Calculations on Na2HgSiSeTe3 [Cm] with M06-HF (remark: doubtful) yield a calculated electronic band gap of 5.62 eV.
With HSE06 hybrid DFT, we obtain for ordered Mg₀.₅Zn₀.₅S [I4̄2d] a calculated electronic band gap of 3.94 eV.
Calculations on TlSe-type In₀.₅Ga₀.₅Te ((110)-plane biaxial strain: -2%) with r2SCAN meta-GGA yield a calculated electronic band gap of 0.00 eV.
With HSEsol, we obtain for Mg2YSi2 [P4/mmm] (+1.6% biaxial strain in the (001) plane, other dimensions held) a calculated electronic band gap of 0.00 eV.
With HSE06 hybrid DFT, we obtain for Pb₅HgSe₆ [C2/m] a calculated electronic band gap of 0.64 eV.
With LDA (VWN), we obtain for Sc₃ZrCu₂ [P4/mmm] a calculated electronic band gap of 0.00 eV.
Calculations on Hg₄Zn₂S₃Se₃ [P3m1] ((0001)-plane biaxial strain: -0.75%) with HSE06 hybrid DFT yield a calculated electronic band gap of 0.42 eV.
With r2SCAN-L, we obtain for CdBi₂HfO₆ [R3] a calculated electronic band gap of 3.13 eV.
With AM05, we obtain for Pb₄HgS₂Se₃ [R3m] a calculated electronic band gap of 0.62 eV.
Calculations on CoAuSn4 [P4/mmm] with rMS-RPBEl yield a calculated electronic band gap of 0.00 eV.
Calculations on Ag₂HgGeS₂Se₂ [Fmm2] with r2SCAN meta-GGA yield a calculated electronic band gap of 0.22 eV.
With HSE06 hybrid DFT, we obtain for NbNi₂ [Fd3̄m] a calculated electronic band gap of 0.00 eV.
With DD-PBE0, we obtain for Ca2MgSbBi [Cmc21] a calculated electronic band gap of 0.78 eV.
Calculations on NaAgLiSb [P6₃mc] with HSE06 hybrid DFT yield a calculated electronic band gap of 0.34 eV.
With HSE06 hybrid DFT, we obtain for RbTlIn₂Cl₄ [P2/m] (+3.6% biaxial strain in (010), no Poisson relaxation) a calculated electronic band gap of 3.13 eV.
Calculations on w-BN [P63mc] with TPSS yield a calculated electronic band gap of 5.29 eV. As measured, BN (h-BN, P63/mmc) has a band gap of 6.1 eV.